Calculated properties

According to G0W0@r2SCAN, Mg$_{2}$B$_{24}$C in P$\bar{4}$n2 has a lowest direct E$_{g}$^QP (G0W0 from r2SCAN) of 3.59 eV and a minimum direct gap minus fundamental gap from G0W0 on top of r2SCAN of 0.00 eV. According to full matrix elements in PBEsol, on HSE06's bands, Ba$_{2}$AuBi in Fm$\bar{3}$m (carriers: holes) has a μ$_{h}$ from full matrix elements of 330 cm²/Vs. At the DFT (r2SCAN) level, layered perovskite LiLaTiO$_{4}$ (remark: without LO-TO splitting) shows a maximum zone-center phonon frequency (no LO-TO splitting) of 856 1/cm. At the HSE06+D3 level, CuGe$_{2}$P$_{3}$ in Imm2 shows a calculated E$_{gap}$ of 0.47 eV. In experiments on CuGe2P3 (phase not stated), the band gap is 0.9 eV (298 K). At the DFT (r2SCAN) level, Fe$_{8}$Al$_{3}$B$_{6}$ in Cmmm shows a ρ of 6.12 g/cc, an energy above the lowest-energy combination of other phases of 46 meV/atom, a cohesive energy of the solid of 5.26 eV atom⁻¹ and a DOS at the Fermi level of 0.48 per eV per atom. At the DFT-PBE level, LaLuHg2 in P4/mmm shows a highest magnetic moment on any atom of 0.20 μ_B, a magnetization of 0.00 T, an abs(P(E$_{F}$)) of 0.0 % and an energy by which FM order is favored over the best competing order of -2 meV per magnetic atom. According to DFT (r2SCAN), Rb$_{2}$Na$_{2}$BaP$_{2}$ in R$\bar{3}$m has a net magnetic moment μ of 0.00 μB/atom. At the r2SCAN+rVV10 level, Rb$_{2}$MgSnCl$_{6}$ in P2$_{1}$ shows a ρ of 3.09 g/cc, an energy above the lowest-energy combination of other phases of 41 meV/atom and a cohesive energy of the solid of 3.44 eV atom⁻¹.